Computed values

When a C atom (in C6H16HfN2; bonded to 3 H and C; one of 2 alike) of the adsorbed product of the step O-Hf(NEtMe)3* + H → O-Hf(NEtMe)2* + HNEtMe (earlier: Hf(NEtMe)4 binds at O-H and loses NEtMe as HNEtMe) on low-cristobalite SiO₂ (101) facet terminated by single silanols at 4.9/nm² (coverage = 0.61/nm2) is calculated with PBEsol ΔSCF on r2SCAN+rVV10 geometries (remark: not checked against measurements; the product may have lower forms), the C 1s binding energy shift relative to C bonded to 3 H and one C in gas-phase Hf(NEtMe)4 is 0.01 eV.